Task: estimate the SevenNet-0 (machine-learned potential) result for FeCo2Pt3Ni2 (P4mm).
Answer: minimum optical phonon frequency ω$_{min}$ at the Γ point (imaginary modes negative) 45.24 cm-1

Q: What does vdW-DF-cx give for an In$_{Ag}$ center in tetragonal AgAu$_{4}$ (I4/mmm, tetragonal) (site fraction 1/5)?
A: The DOS near E$_{F}$ (about ±0.4 eV) is 0.265 states/eV per atom.

Task: estimate the DFT (PBEsol) result for tetragonal PdRh$_{2}$La$_{2}$ (P4/mbm, tetragonal).
Answer: heat of formation -0.63 eV/atom

Q: What does DFT (PBEsol) give for monoclinic NiZnMg$_{2}$O$_{4}$ (Pm, monoclinic)?
A: The magnetization M is 0.25 μ_B/atom.

Task: estimate the r2SCAN meta-GGA result for the (110) surface of Hf5CN4 (I4/mmm) (9.0 Å film).
Answer: mean nearest-neighbor separation 2.169 angstrom, slab thickness between the outermost nuclei 7.080 angstrom and minimum interatomic distance 2.053 angstrom

Q: What does DFT (PBEsol) give for tetragonal InNi$_{2}$Lu$_{2}$ (100) (P4/mbm, tetragonal) (3.6 Å thick)?
A: The DOS near E$_{F}$ (about ±0.2 eV) is 0.647 states/eV per atom.

Q: What does rVV10 give for TaWS3Se (Cm)?
A: The calculated energy gap is 0.00 eV.

Q: What does r2SCAN meta-GGA give for tetragonal Al$_{2}$Ta$_{3}$ (P4/mbm, tetragonal)?
A: The DOS near E$_{F}$ (about ±0.2 eV) is 0.281 states/eV per atom.

Q: What does PET-OMAD-S (machine-learned potential) give for Mg substituting for Ti in TiWSi (Pnma) (1 in 8)?
A: The substitutional energy is 1.98 eV.

Q: What does HISS give for trigonal Pd$_{3}$Co$_{5}$ (11$\bar{2}$0) (P3m1, trigonal) (6.5 Å thick) (remark: doubtful: it includes the strain energy of another functional's geometry)?
A: The E$_{surf}$ is 1.37 J/m2.

Q: What does DFT (PBEsol) give for a neutral Ag$_{Sc}$ center in tetragonal ZnAg$_{2}$Sc (P4mm, tetragonal) (32-atom host supercell, chemical potentials taken from the elemental phases)?
A: The E$_{f}$ is 0.70 eV.

Task: estimate the mTASK result for the (100) surface of Na2MgSnSe4 (I-4) (13.8 Å film).
Answer: electron affinity χ 3.31 eV

Task: estimate the MACE-MPA-0 (machine-learned potential) result for rhombohedral GaInP$_{2}$ (11$\bar{2}$0) (R$\bar{3}$m, rhombohedral) (4.0 Å thick).
Answer: E$_{surf}$ 0.55 J/m2

Task: estimate the BLYP result for monoclinic Ni$_{2}$PdGe$_{2}$ (010) (Pm, monoclinic) (12.9 Å thick) (remark: doubtful: it includes the strain energy of another functional's geometry).
Answer: E$_{surf}$ 0.80 J/m2

Q: What does r2SCAN meta-GGA give for a neutral V$_{Cu}$ center (next to 8 Cu and 4 Ni) in tetragonal Cu$_{4}$Ni (I4/mmm, tetragonal) (Ni-rich case, periodic cell with 25 atoms)?
A: The E$_{f}$ is 1.45 eV.

Q: What does DFT (PBEsol) give for a (110)-cut slab of InCuAuHf (thickness ~9 Å, Zn replacing the outermost Cu atoms)?
A: The E$_{vac}$ − E$_{F}$ is 4.40 eV.

Q: What does DFT-LDA give for a 2D sheet of rhombohedral ZrS$_{2}$ (R$\bar{3}$m, rhombohedral) (N = 4 layers)?
A: The CBM effective mass is 0.41 mₑ.

Task: estimate the DFT-LDA result for tetragonal GaPd$_{2}$SrSi (100) (P4/nmm, tetragonal) (6.4 Å thick) (remark: doubtful: it includes the strain energy of another functional's geometry).
Answer: E$_{surf}$ 1.13 J/m2

Q: What does DFT (PBEsol) give for a neutral Ge vacancy (4-fold site) in Sr2Au4Ge3As (P-4m2) (30-atom cell)?
A: The DOS near E$_{F}$ (about ±0.4 eV) is 0.387 states/eV per atom.

Task: estimate the r2SCAN meta-GGA result for rhombohedral Al$_{4}$CdSb$_{4}$S (11$\bar{2}$0) (R3m, rhombohedral) (4.3 Å thick).
Answer: electron affinity χ 3.56 eV

Task: estimate the SevenNet-l3i5 (machine-learned potential) result for Zr3Rh2PdAlIn2 (Amm2).
Answer: B$_{0}$ 98 GPa

Q: What does r2SCAN meta-GGA give for a neutral Mg$_{Pd}$ center (12-fold site) in tetragonal GaPd$_{5}$Mg (P4/mmm, tetragonal) (simulation box of 28 atoms)?
A: The DOS near E$_{F}$ (about ±0.4 eV) is 0.408 states/eV per atom.

Q: What does r2SCAN+rVV10 give for Si substituting for As (site 3 of 5) in In3Al3PAs5 (Pm) (1 in 10) (remark: doubtful: the moment doesn't fit the electron count, so bands are partly filled on this k-mesh)?
A: The calculated max. energy gap near E$_{F}$ is 0.809 eV and the calculated energy gap between occupied and unoccupied states is 0.000 eV.

Q: What does r2SCAN+SOC give for the (10-10) surface of Zr2TiAl3 (P63/mmc) (14.0 Å film) (remark: doubtful: it includes the strain energy of another functional's geometry)?
A: The E$_{surf}$ is 1.73 J/m2.